tetragonal iridium aluminum silicide (IrAl4Si) [I4/mcm, no. 140] | r2SCAN | magnetization M: 0.00 Bohr magnetons per atom
orthorhombic Ca7BaBr8F8 [Cmm2, no. 35] | vdW-DF3-opt2 | magnetization M: 0.00 Bohr magnetons per atom
rhombohedral lead cadmium hafnium oxide (PbCdHf2O6) [R3, no. 146] | r2SCAN | magnetization M: 0.00 Bohr magnetons per atom
rhombohedral HeBiCl3 [R3c, no. 161] | r2SCAN+rVV10 | magnetization M: 0.00 Bohr magnetons per atom
rhombohedral Y2PCl2 [R-3m, no. 166] | r2SCAN+rVV10 | magnetization M: 0.00 Bohr magnetons per atom
monoclinic cesium zirconium selenide (Cs4Zr3Se14) [C2/c, no. 15] | r2SCAN+rVV10 | magnetization M: 0.00 Bohr magnetons per atom
half-Heusler PtLuSb [F-43m, no. 216] | r2SCAN+rVV10 | magnetization M: 0.00 Bohr magnetons per atom
trigonal Mg2Li2Ge2Te5 [P-3m1, no. 164] | r2SCAN+rVV10 | magnetization M: 0.00 Bohr magnetons per atom
Y2PdIn [Fm-3m] | PBEsol | magnetization M: 0.00 Bohr magnetons per atom
tetragonal strontium gallium germanide (SrGa2Ge2) [I4/mmm, no. 139] | r2SCAN+rVV10 | magnetization M: 0.00 Bohr magnetons per atom
MgPtSn [P42/mmc] | r2SCAN | magnetization M: 0.00 Bohr magnetons per atom
tetragonal AgCsBrCl [P4/nmm, no. 129] | r2SCAN+rVV10 | magnetization M: 0.00 Bohr magnetons per atom
monoclinic technetium zinc gallium silicide (Tc5ZnGa3Si6) [Cc, no. 9] | r2SCAN | magnetization M: 0.00 Bohr magnetons per atom
rhombohedral rubidium thallium lead oxide (Rb3TlPb4O6) [R3, no. 146] | r2SCAN | magnetization M: 0.00 Bohr magnetons per atom
GaSbO4 [Pnc2] | r2SCAN | magnetization M: 0.00 Bohr magnetons per atom
orthorhombic tungsten aluminum boride (WAl3B8) [Fmmm, no. 69] | r2SCAN | magnetization M: 0.00 Bohr magnetons per atom
CsCN [R3m] | r2SCAN+rVV10 | magnetization M: 0.00 Bohr magnetons per atom
trigonal InGe2SCl [P3m1, no. 156] | vdW-DF3-opt2 | magnetization M: 0.00 Bohr magnetons per atom
orthorhombic LiSCN [Pmn21, no. 31] | r2SCAN | magnetization M: 0.00 Bohr magnetons per atom
tetragonal thallium lead bismuth oxide (TlPb2BiO4) [P4mm, no. 99] | HSE06 | magnetization M: 0.00 Bohr magnetons per atom
orthorhombic intermetallic Sr2Pt [Pnma, no. 62] | r2SCAN | magnetization M: 0.00 Bohr magnetons per atom
CuPt-ordered Ga0.5Al0.5As | r2SCAN | magnetization M: 0.00 Bohr magnetons per atom
tetragonal PbLi2GeS4 [I-42m, no. 121] | r2SCAN+rVV10 | magnetization M: 0.00 Bohr magnetons per atom
GaAlF4 [P4/mmm] | r2SCAN+D4 | magnetization M: 0.00 Bohr magnetons per atom
orthorhombic LaCaSi2H2 [Amm2, no. 38] | r2SCAN | magnetization M: 0.00 Bohr magnetons per atom
tetragonal strontium copper silicide (SrCu2Si2) [I4/mmm, no. 139] | PBE | magnetization M: 0.00 Bohr magnetons per atom
CsAc2CuS4 [Cmcm] | r2SCAN | magnetization M: 0.00 Bohr magnetons per atom
orthorhombic Ga2MgSi2O8 [Cmce, no. 64] | r2SCAN | magnetization M: 0.00 Bohr magnetons per atom
rhombohedral lead zinc tungsten oxide (Pb2ZnWO6) [R3m, no. 160] | r2SCAN | magnetization M: 0.00 Bohr magnetons per atom
PbSnTe4 [P3m1] | r2SCAN+rVV10 | magnetization M: 0.00 Bohr magnetons per atom
BaAl [Cmcm] | PBEsol | magnetization M: 0.00 Bohr magnetons per atom
LiGa2 [F-43m] | r2SCAN | magnetization M: 0.00 Bohr magnetons per atom